| Formula | Space group | Case | Functional | Remark | Result |
|---|---|---|---|---|---|
| ordered InBr0.25Cl0.75 | Cm, #8 | - | revTPSS | - | calculated E_gap 1.13 eV |
| Sc6VTe2 | P-62m, #189 | - | PET-MAD-S 1.6 (machine-learned potential) | - | ΔEf -0.63 eV atom⁻¹ |
| InAlPSb (11-20) surface | P3m1, #156 | film thickness 6.4 Å | DFT-PBE | - | electron affinity 4.59 eV |
| ZrSn3S3Se5 | Pm, #6 | point defect Zr_i^0, 24 atoms per supercell, pure elements as reference | PBE+D3(BJ) | - | formation energy E_f -2.76 eV |
| CoFe | Pm-3m, #221 | - | DFT (LDA) | doubtful: it includes the strain energy of another functional's geometry | ΔEf 0.02 eV atom⁻¹ |
| thortveitite-type In2Ge2O7 | C2/m | - | DFT-PBE | - | ΔEf -1.59 eV atom⁻¹ |
| Hf2SnS6 | P-3m1 | neutral S vacancy (site 1 of 3), 36-atom cell, from the pure elements | r2SCAN+D3(BJ) | - | formation energy E_f 4.66 eV |
| ordered AlP0.75As0.25 | R3m, #160 | point defect Al_P^0 (site 2 of 3), 32 atoms per supercell, pure elements as reference | DFT-PBE | doubtful | formation energy E_f 3.95 eV |